Computed values

formula	space group	functional	density [g/cm³]	measured
antimony(III) sulfide (Sb2S3)	R-3m	r2SCAN+D4	4.60	Sb2S3 (black, Pnma): density 4.6 g/cm³ (298 K)